* TiTe₂, 2D slab: WC vacuum work function 4.8 eV
* ZrSnSe₄, 2D slab: PW91 vacuum work function 5.8 eV
* TiF₃, 2D slab, in-plane strain: +2%, biaxial: WC vacuum work function 4.7 eV
* NbMoSe₄, 2D slab, in-plane strain: +0.8%, biaxial: DFT-r2SCAN vacuum work function 5.6 eV
* CrBi₂S₂Te₂, 2D slab: DFT-PBE (remark: doubtful) vacuum work function 4.0 eV
* TiNI, 2D slab, uniaxial Δa/a_0 = +4% at fixed transverse dimensions, with a the shortest lattice vector: DFT-PBEsol vacuum work function 5.7 eV
* ordered Hf₀.₅Ti₀.₅STe₀.₂₅Se₀.₇₅, 2D slab: DFT-PBEsol (remark: doubtful) vacuum work function 5.4 eV
* VWS₂Se₂, 2D slab, uniaxial strain ε_yy = +4%, y in-plane and ⊥ shortest lattice vector: DFT-PBEsol (remark: doubtful) vacuum work function 5.8 eV